Simulation summary

r²SCAN+rVV10 gives the reaction B2H6(g) → BH3* + BH3(g) (dissociative adsorption; one BH3 stays on the Si rest atom) at an adatom and the nearest rest atom (bare Si and bare Si) on clean Si(111)-2×2 adatom surface (1.54 nm² cell) a zero-point correction to the adsorption energy before reaction of 0.03 eV and a zero-point correction to the reaction energy (from the separated reactants to the separated products) of -0.22 eV.

r²SCAN+rVV10 predicts that the etch step *Hf + *OH + HBr(g) → *Hf-Br + H2O(g) (HBr turning OH into H2O) on hydroxylated monoclinic HfO<sub>2</sub>(-111), OH_t = 2.3 nm⁻² and OH_br = 2.3 nm⁻² (t = terminal, br = bridging) (1.31 nm² cell) has a zero-point correction to the adsorption energy before reaction of 0.05 eV and a zero-point correction to the reaction energy (from the separated reactants to the separated products) of 0.05 eV.

r²SCAN+rVV10 gives the reaction N-SiH2I* + N → N-SiHI* + NH (hydrogen abstraction by a radical; following N-H* + SiH2I2 → N-SiH2I* + HI; the grafted Si is bonded to one NH of the surface) on (0001) surface of β-Si<sub>3</sub>N<sub>4</sub> covered with NH<sub>2</sub> (6.0 nm⁻²) and NH (6.0 nm⁻²) (1.50 nm² cell) (remark: no other adsorption site was searched) a zero-point correction to the adsorption energy before reaction of 0.01 eV.

r²SCAN+rVV10 predicts that the reaction O-SiH2(NEt2)* + H2O → O-SiH2(OH)* + HNEt2 (co-reactant's ligand exchange; following O-H* + SiH2(NEt2)2 → O-SiH2(NEt2)* + HNEt2; the grafted Si is bonded to one O of the surface) on SiO<sub>2</sub>(101) surface (α-cristobalite) bearing 4.9 OH/nm² as single silanols (1.63 nm² cell) has a zero-point correction to the adsorption energy before reaction of 0.12 eV and a zero-point correction to the reaction energy (from the separated reactants to the separated products) of 0.09 eV.

r²SCAN+rVV10 predicts that the reaction B2H6(g) → BH3* + BH3(g) (dissociative adsorption) at the two atoms of one dimer (bare Ge and bare Ge) on otherwise H-covered Si(001)-2×1, with its top two layers of Ge (2.36 nm² cell) has a zero-point correction to the adsorption energy before reaction of 0.02 eV and a zero-point correction to the reaction energy (from the separated reactants to the separated products) of -0.20 eV.